First-principles data

| Formula | Case | Theory | Remark | Isotropic hyperfine parameter a(⁶⁹Ga) [MHz] | Axial hyperfine coupling constant b of ⁶⁹Ga (with A∥ = a + 2b) [MHz] |
|---|---|---|---|---|---|
| wurtzite gallium(III) nitride | substitutional Re impurity at the Ga site (Re_Ga), charge +3, spin 1/2, about Cs symmetry, nucleus: Ga with 4 N at 1.91 to 2.05 Å, 3.28 Å from the atom with the most spin, mean of 4 alike | r2SCAN on HSE06 geometries | the isotropic part lacks core polarization; in a test radical the isotropic part was over 25% off the all-electron value | 66.9 | 6.22 |